{"formula": "GaNi2Y", "sg": "R-3m", "xc": "r2SCAN-L", "heat of formation [eV atom⁻¹]": -0.54}
{"formula": "Fr2CuAgS3O", "sg": "Cm", "xc": "HSE06", "frequency of the highest optical mode at Γ in the computed cell [cm-1]": 543.0}
{"formula": "NaLi2Sb", "sg": "R3m", "xc": "r²SCAN", "volumetric mass density [g/cc]": 2.633, "average distance from each atom to its closest neighbor [Å]": 2.788, "a [Å]": 4.726, "unit-cell parameter c [Å]": 15.52, "average distance from the Sb site to its 10 nearest neighbors [Å]": 3.009}
{"formula": "alpha-VBiPbO5", "case": "5 GPa", "xc": "r²SCAN", "minimum optical phonon frequency ω_min at the Γ point (imaginary modes negative) [cm-1]": 47.58, "one-third of the trace of the high-frequency dielectric tensor": 5.409, "mean long-wavelength refractive index": 2.326}
{"formula": "Mg2SiGeSb4", "sg": "I-4", "xc": "r²SCAN", "atomic volume [Å^3/atom]": 30.8}
{"formula": "AuBiF4", "sg": "I41/amd", "xc": "HSE06", "me* [m₀]": 1.71}
{"formula": "SrNbNO2", "sg": "I4cm", "xc": "SevenNet-l3i5+D3(BJ) (machine-learned potential)", "atomic volume [Å^3/atom]": 13.5}
{"formula": "Sr3Ba3P3ICl2", "sg": "Cm", "xc": "HSE06", "minimum optical phonon frequency ω_min at the Γ point (imaginary modes negative) [cm-1]": 54.66}